| compound | case | functional | remark | result |
|---|---|---|---|---|
| TS1 structure for attack of HBr on Zn(OH)(H2O)2-SeH (a molecular model of ZnSe) leading to Zn–Se cleavage in water | 3 further explicit waters, etchant at 1 mol/L, its parts already together, a path on which the metal first binds the new group; at this point: Zn-Br forms | B3LYP-D4/C-PCM | - | Zn-Se distance (bond to the leaving group) 2.391 Å; magnitude of the imaginary frequency 48 cm-1; Zn-Br distance (forming bond) 3.114 Å; angle between the forming bond and the bond to the leaving group 89 degrees |
| N_Si + H near the Si4O5N2/Si(001) interface | 2.1 Å into the Si from interface 1 | r2SCAN meta-GGA | one site in one model; includes a wider rearrangement of the stack; the passivant doesn't stay bonded at the defect; not checked against measurements | binding energy (positive if bound) relative to a free H atom (charge +1 before and after) 1.83 eV; binding energy (positive if bound) relative to a free H atom (charge 0 before and after) 3.52 eV; binding energy (positive if bound) relative to a free H atom (Fermi level at the VBM of Si) 2.82 eV; binding energy (positive if bound) relative to a free H atom (Fermi level at mid-gap of Si) 3.20 eV; binding energy (positive if bound) relative to a free H atom (Fermi level at the CBM of Si) 3.52 eV |
| N vacancy in the near-interface region of SiO2 on polar-face Al0.25Ga0.75N | 5.8 Å into the Al0.25Ga0.75N from interface 2, the N face, (000-1), of Al0.25Ga0.75N against SiO2, at a site bonded to 2 Al + 2 Ga | HISS | one site in one model; a metastable level in HSE06; includes a wider rearrangement of the stack; the same calculation in HSE06 missed its lab check | transition level above valence band of Al0.25Ga0.75N (+2/+1) 1.15 eV |
| cubic yttrium(III) oxide | substitutional Zr on the Y site adjacent to substitutional Al on the Y site, charge +2, C1 symmetry, atom: the defect's Al, with 4 O as neighbours | r2SCAN meta-GGA | - | single-atom (Einstein) wavenumber (stiffest axis, with all other atoms held) 432 cm-1; single-atom (Einstein) wavenumber (middle axis, with all other atoms held) 413 cm-1; single-atom (Einstein) wavenumber (softest axis, with all other atoms held) 405 cm-1 |
| amorphous In-Ga-Zn-O (In:Ga:Zn = 10:1:1) | O atom (bonded to 2 In and 1 Ga; 2.89 Å from the defect) at an O vacancy with one H 2.5 Å away (charge -1; as H on metal; the missing O was bonded to 2 In and 1 Ga; the metals nearest to the vacant site are In at 1.4 Å, Ga at 1.6 Å, In at 2.2 Å, In at 3.2 Å and In at 3.5 Å) | HSE06 on r2SCAN geometries | such values missed their lab check; a learned potential made the glass; metals trap two of the electrons, and in HSE06 such forms are almost never as stable as charge +1 | quadrupole coupling C_Q of ¹⁷O 5.28 MHz |
| bare monoclinic HfO2(-111) | Cl atom (bonded to 2 Hf of the surface) of the adsorbed product of the step ZrCl4 → ZrCl3* + Cl*, coverage 0.76 per nm² | PBEsol ΔSCF on r2SCAN+rVV10 geometries | its lab check passed, but had no case like this; the product may have lower forms | core-level Cl 2p3/2 binding energy (from the vacuum level of the adsorbate-free surface, calibrated to one measured line) 203.47 eV |
| single interstitial Y atom in a-SiOCN:H with 11% H | Fermi level at mid-gap | r2SCAN meta-GGA | not checked against measurements; the glass is a bond-switching model | most stable charge state 1 e |
| reduced-density amorphous InGaZnO4 (ρ = 4.75 g cm⁻³) | O atom (neighbours Ga at 1.88 Å (which has 4 O), In at 2.04 Å (4 O), In at 2.19 Å (4 O); 3.09 Å from the defect) at an O vacancy (charge +2; the missing O was bonded to 1 In, 1 Ga and 1 Zn; nearest metals In at 2.4 Å, Zn at 2.5 Å, Ga at 3.0 Å, Ga at 3.4 Å and Zn at 3.8 Å) | r2SCAN with a full core hole | such values missed their lab check; a learned potential made the glass; includes a lasting rearrangement of the glass | shift of the onset of the O K-edge absorption (relative to the same atom without the defect) -0.84 eV; shift of the centroid of the O K-edge absorption (relative to the same atom without the defect) 0.03 eV |